tetragonal Ti4WRu3(110) surface (P4/mmm), 4.3 Å film / PBEsol / mean density of states in a window of roughly ±0.2 eV centred on E_F 0.987 states/eV per atom
trigonal NiAl (P3m1) / PBEsol / mean density of states in a window of roughly ±0.2 eV centred on E_F 0.581 states/eV per atom
CuP4, (010) slab, about 7 Å thick, with Sb for the outermost P / LDA / mean density of states in a window of roughly ±0.2 eV centred on E_F 0.397 states/eV per atom
orthorhombic NiAgIn2(010) surface (Imm2), 4.3 Å film / HISS (remark: doubtful: the cells may differ in a second way, such as a distortion that only some of them made, so their differences needn't come from the stated change) / mean density of states in a window of roughly ±0.2 eV centred on E_F 0.505 states/eV per atom
rhombohedral Nb2CSb(11-20) surface (R-3m), 11.4 Å film / r2SCAN / mean density of states in a window of roughly ±0.2 eV centred on E_F 0.642 states/eV per atom
orthorhombic PtNi5Al6(010) surface (Cmmm), 18.5 Å film / LDA / mean density of states in a window of roughly ±0.2 eV centred on E_F 0.437 states/eV per atom
rhombohedral Ru2Ir2CuAl3(11-20) surface (R-3m), 4.2 Å film / PBEsol / mean density of states in a window of roughly ±0.2 eV centred on E_F 1.213 states/eV per atom
Ni5GeAs2, (001) film, about 11 Å thick (on the ordered crystal's own axes), with Bi for the outermost As / PBEsol / mean density of states in a window of roughly ±0.2 eV centred on E_F 0.591 states/eV per atom